{"formula": "ordered Cs0.5Li0.5AcO2", "sg": "Cmcm", "xc": "r2SCAN shifted to the HSE06 gap", "refractive index na at 589 nm": 1.92, "refractive index nb at 589 nm": 1.91, "refractive index along the c axis at 589 nm": 1.93}
{"formula": "Mg3Mn5O4(BO3)4", "sg": "P1", "xc": "r2SCAN+U shifted to the HSE06 gap", "RI at 589 nm (vibration direction 30° from a)": 1.84, "n (λ = 589 nm, E at 35° to c)": 2.12, "refractive index nb at 589 nm": 2.55}
{"formula": "HgZn2PuO6", "sg": "P1", "xc": "r2SCAN shifted to the HSE06 gap", "RI at 589 nm (vibration direction 57° from a)": 2.22, "n (λ = 589 nm, E at 52° to b)": 2.23, "n (λ = 589 nm, E at 25° to c)": 2.42}
{"formula": "LaCuSeS", "sg": "P2_1/c", "xc": "r2SCAN shifted to the HSE06 gap", "refractive index at 589 nm for light polarized almost perpendicular to the bc plane": 3.14, "n (λ = 589 nm, E at 10° to c)": 3.34, "refractive index nb at 589 nm": 3.35}